DFT results

hybrid DFT (HSE06) gives a Pd-for-Ga substitution (Pd_Ga) in ordered Ga0.5Al0.5Sb in P-4m2, #115 (alloy with an ordered atomic arrangement) (remark: this charge state isn't settled) a nearest-neighbour Pd–Sb distance, charge state +1 of 2.56 Å and an off-centre displacement of the Pd atom at charge +1 of 0.17 Å.